Simulation summary

| Crystal | Case | Theory | Remark | Initial-state Zn 1s binding energy relative to the average for zinc in the defect-free film [eV] | Zn 1s binding energy shift without final-state effects, relative to the same atom in the absence of the defect [eV] |
|---|---|---|---|---|---|
| low-density amorphous InGaZnO4 (4.75 g/cm³) | Zn atom (bonded to 4 O; 3.25 Å from the defect) at an O vacancy holding one H (charge +1; as H on metal; the missing O was bonded to 2 In and 1 Ga; nearest metals Ga at 1.8 Å, In at 2.3 Å, In at 2.7 Å, Zn at 3.2 Å and In at 3.5 Å) | r2SCAN | not checked against measurements; a learned potential made the glass; without the cell's charged background, about 0.2 eV higher per unit of positive charge; with the core hole its sign may differ | -0.47 | 0.09 |